[r2SCAN+rVV10] α-cristobalite SiO2(101) with 4.9 single Si-OH groups per nm², reaction O-HfCl3* + H2O2 → O-HfCl2(OOH)* + HCl (co-reactant's ligand exchange; following O-H* + HfCl4 → O-HfCl3* + HCl; the grafted Hf is bonded to one O and one OH of the surface), surface supercell of 1.63 nm²: length of the new Hf-O bond in the product = 2.02 Å, length of the new H-O bond in the product = 0.97 Å
[PBE0-D3(BJ)/SMD//B3LYP-D4] In-O bond breaking by H2SO4(aq) in In2O3 modeled as an In(OH)2(H2O)-OIn(OH)2(H2O) cluster, route starting with metal binding of the new group, in 1 M pre-associated etchant with 3 extra explicit solvent waters (remark: this method missed its lab check; the metal has fewer neighbors than in many solids, so may react far more easily than its film; the metal may hold too few waters; ωB97M-V's barriers on metals are below measured ones; forms with a further bridge, which can be much lower, were left out): Gibbs energy barrier at 25 °C (largest rise from the reactants or any minimum reached first) = 49.6 kJ/mol, log10 of the Eyring rate per bond in s⁻¹ (25 °C, 1 mol/L of preassociated etchant) = 4.1
[HSE06 on r2SCAN geometries] hexagonal AlN (#186), wurtzite phase, under pure shear stress on the (10-11) plane in the [-12-10] direction (remark: on a coarse k-mesh that may miss the band edges): band gap (at r2SCAN's highest stress) = 4.53 eV
[HSE06-D3(BJ)//r2SCAN+rVV10] a-Al2O3 with a surface OH coverage of 7.2 per nm², reaction O-H* + Hf(MeCp)2Me(OMe) → O-Hf(MeCp)2Me* + MeOH (Hf(MeCp)2Me(OMe) = methoxo(methyl)bis(methylcyclopentadienyl)hafnium), supercell area of 2.22 nm² (remark: not checked against measurements; one patch of a glass that a learned potential made; the slab has a lower form): reaction energy (from the separated reactants to the adsorbed products) = -1.57 eV, reaction energy (from the separated reactants to the separated products) = -1.02 eV, desorption energy of the gaseous product = 0.55 eV